DFT results

a-Si$_{3}$N$_{4}$ with 4.3 NH$_{2}$/nm² and 4.3 NH/nm², MoCl5 adsorbed on a full inhibitor layer of benzenethiol (bound by PhSH + NH2* → C6H5S* + NH3; 3.4 per nm²), simulation cell cross-section 1.16 nm²; rev-vdW-DF2//r2SCAN+rVV10 (remark: not checked against measurements; one patch of a glass that a learned potential made; the slab has a lower form); adsorption energy of the intact molecule, negative when bound: -0.54 eV